First-principles data

formula, symmetry, case, method, remark, result
beta-Si₃N₄, -, "Vac_N–Vac_Si pair, lowest formation energy configuration for each q", DD-r2SCAN, not checked against measurements, "relaxation volume (charge -1, Fermi level at the valence band top) -7.6 Å³; relaxation volume (charge -1, Fermi level at the conduction band bottom) -9.8 Å³; slope of the formation energy with tensile biaxial strain in the (001) plane (charge -1, Fermi level at the valence band top) 280 meV/%; slope of the formation energy with tensile strain under uniaxial stress along [100] (charge -1, Fermi level at the valence band top, minimum over orientations) 0 meV/%; slope of the formation energy with tensile strain under uniaxial stress along [100] (charge -1, Fermi level at the valence band top, maximum over orientations) 186 meV/%"
otherwise H-passivated Si(111) surface, -, "reaction SiH2Cl2(g) → SiH2Cl* + Cl* (dissociative adsorption) at two neighbouring top atoms (bare Si and bare Si), 1.15 nm² surface cell", r2SCAN+rVV10, -, length of the new Si-Si bond in the product 2.35 Å; length of the new Cl-Si bond in the product 2.09 Å
tetragonal ZrO₂, -, point defect Mnᵢ, DD-RSH-CAM, a lower state may be missing; less sure for a partly filled d or f shell; this method missed its lab check, transition level above valence band (0/-1) 6.01 eV; transition level below conduction band (0/-1) 0.66 eV
gaseous GaMe2(OH), -, name: hydroxodimethylgallium, ωB97M-V without VV10//ωB97X-D3(BJ), -, dipole moment 1.92 D
surface reaction Ir(CH₂CHCH₂)(CO)₂_ads → Ir(CO)₂_ads + CH₂CHCH₂_ads over Ir(211), -, -, rev-vdW-DF2, this method puts whole depositions too far uphill, reaction energy (each species adsorbed separately) -0.71 eV
reaction W(Cp)* + O* → W(cyclo[CCHCHCHCH])* + OH* on W(110), -, -, r2SCAN+rVV10//rev-vdW-DF2, the same calculation in rev-vdW-DF2 missed its lab check, activation barrier from the separately adsorbed reactants 1.55 eV
"Ge(111), with one H on each top Ge atom", -, "recoil ejection of GeH from the surface, kick along the outward normal to the group GeH as a whole, which has 3 Ge-Ge bonds to the surface and whose Ge lies 1.55 Å below the highest atom, 1.25 nm² cell at 0 K", PBEsol on r2SCAN geometries, the same calculation in r2SCAN missed its lab check on differences between elements' cohesive energies, frozen-atom removal energy (to take neutral GeH far away with every atom frozen) 5.56 eV
doubly H-occupied O vacancy in amorphous indium gallium zinc oxide (In:Ga:Zn = 1:2:1), -, average over sites, HSE, a learned potential made the glass; not checked against measurements, "reaction energy per H of filling the vacancy from H2 gas (negative if favourable) (charge 0 when empty and 0 when filled, Fermi level at the conduction band minimum) 0.14 eV; reaction energy per H of filling the vacancy from H2 gas (negative if favourable) (charge +2 when empty and 0 when filled, Fermi level at the conduction band minimum) -0.10 eV"
amorphous In-Ga-Zn-O (In:Ga:Zn = 4:1:1), -, "O atom (neighbours Ga at 1.80 Å (which has 4 O), Ga at 1.92 Å (5 O), In at 2.11 Å (5 O); 3.92 Å from the defect) at interstitial H (charge -1; as H on metal; nearest metals In at 1.8 Å, Zn at 2.1 Å, In at 2.6 Å, Zn at 2.8 Å and In at 3.0 Å)", HSE06 on r2SCAN geometries, "such values missed their lab check; a learned potential made the glass; usually not the lowest form at this charge; the sign means little, as η is near 1", quadrupole coupling C_Q of ¹⁷O 5.03 MHz; field-gradient asymmetry η 0.91
amorphous In-Ga-Zn-O (In:Ga:Zn = 4:2:3), -, "O atom (bonded to 3 In and 1 Ga; 2.38 Å from the defect) at interstitial H (charge -1; as H on metal; nearest metals In at 1.7 Å, In at 2.4 Å, In at 3.1 Å, Zn at 3.3 Å and Zn at 3.6 Å)", LAK on r2SCAN geometries, such values missed their lab check; a learned potential made the glass; usually not the lowest form at this charge, quadrupole coupling C_Q of ¹⁷O -3.00 MHz
alpha-Al2O3, R-3c, "La on Al's site, neutral, La relaxed off the site", PBEsol (partly with r2SCAN force constants) + T-matrix, not checked against measurements, resonant phonon-scattering frequency 3.4 THz
HfCuGe2, P4/nmm, r2SCAN structure, r2SCAN + Boltzmann transport with a constant mean free path, this method missed its lab check, apparent carrier density from the size of the mean Hall coefficient at 295 K 1.40 ×10²² cm⁻³; Hall mobility at 295 K per nm of mean free path 3.25 cm²/(V s)